First-principles data

When InGaScAlO<sub>6</sub> (space group Cm) is calculated with TPSS (remark: doubtful: it includes the strain energy of another functional's geometry), the alloy formation enthalpy from the Cm parent compounds InGaAl<sub>2</sub>O<sub>6</sub> and InGaSc<sub>2</sub>O<sub>6</sub> is 43.84 meV atom⁻¹.